First-principles data

Compound & Symmetry & Method & Result \\
\hline
alpha-BeCl₂ & #72 & r2SCAN+rVV10 & minimum Be–Cl interatomic distance 2.03 Å \\
Y₂Se₃ & #70 & r2SCAN+rVV10 & minimum Y–Se interatomic distance 2.84 Å \\
h-MnInO₃ & #185 & r2SCAN+U & minimum Mn–O interatomic distance 1.89 Å; minimum In–O interatomic distance 2.20 Å \\
Cd₂Mn₃O₈ & #12 & r2SCAN+U & minimum Mn–O interatomic distance 1.86 Å; minimum Cd–O interatomic distance 2.21 Å \\